4H-SiC (space group P6$_3$mc, #186), germanium-for-silicon substitution neighboring a silicon monovacancy, kk configuration on Si sites, total magnetic moment 2 μ_B for q = -2 and 1 μ_B for q = -3 / r2SCAN meta-GGA (remark: the spin is unsure; the pair isn't bound at some charges; such energies were too low in their lab check) / vertical optical ionization energy, electron to the conduction band, initial charge state -3: 0.52 eV / E$_{em}$^vert (h⁺ capture, initial q = -3): 2.09 eV
ordered Hf$_{0.5}$Zr$_{0.5}$O$_2$ (space group Pc, #7), oxygen monovacancy neighboring a hydrogen interstitial defect, O site, 2 Hf + 2 Zr neighbours at a mean 2.19 Å, net moment 1 μB at charge 0 and 0 μB at charge -1, metastable form at charge 0 / HISS (remark: one charge is never the lowest (negative U); such values missed their lab check) / vertical optical ionization energy, electron to the conduction band, initial charge state -1: 2.18 eV
bixbyite In$_2$O$_3$ (space group Ia-3, #206), bromine-for-oxygen substitution, spin-polarized, total moment 0 μB at charge state +3 and 1 μB at charge state +2 / r2SCAN meta-GGA (remark: one charge would lose its carrier to a band; the host also self-traps holes; such energies were too low in their lab check) / vertical photoionisation energy for hole release from charge state +3: 1.25 eV
tetragonal SrTiO3 (space group I4/mcm), Os on Ti's site, net spin 2 μB at charge 0 and 1 μB at charge -1 / HSE06 hybrid DFT (remark: depends on the cell's size; may include a distortion of the host itself; such energies were too low in their lab check) / vertical optical ionization energy, electron to the conduction band, initial charge state -1: 1.21 eV / E$_{em}$^vert (h⁺ capture, initial q = -1): 2.15 eV
α-quartz SiO2 (space group P3221), Ge on Si's site next to interstitial Na, net spin 0 μB at charge +1 and 1 μB at charge 0, in a metastable form at charge +1 / DD-r²SCAN (remark: one charge is never the lowest (negative U); such values missed their lab check) / vertical optical ionization energy, electron to the conduction band, initial charge state 0: 6.17 eV / E$_{em}$^vert (h⁺ capture, initial q = 0): 4.41 eV
monoclinic ZrO$_2$, tantalum-for-zirconium substitution, spin-polarized, total moment 0 μB at charge state +1 and 1 μB at charge state 0 / HSE06 hybrid DFT (remark: such energies were too low in their lab check) / vertical optical ionization energy, electron to the conduction band, initial charge state 0: 1.52 eV
rutile SnO$_2$ (space group P4$_2$/mnm, #136), nitrogen-for-oxygen substitution, total spin moment of 1 μB in the +4 charge state and 2 μB in the +3 charge state, with a metastable structure in the +3 charge state / r2SCAN meta-GGA (remark: it has rearranged away from the named sites; the same atoms are lower as another defect; one charge is never the lowest (negative U); such energies were too low in their lab check) / vertical optical ionization energy, electron to the conduction band, initial charge state +3: 1.14 eV / E$_{em}$^vert (h⁺ capture, initial q = +3): 0.64 eV
BN (space group F-43m), Ti on B's site, net spin 1 μB at charge 0 and 2 μB at charge -1 / r2SCAN meta-GGA (remark: such energies were too low in their lab check) / vertical optical ionization energy, electron to the conduction band, initial charge state -1: 0.60 eV / E$_{em}$^vert (h⁺ capture, initial q = -1): 4.40 eV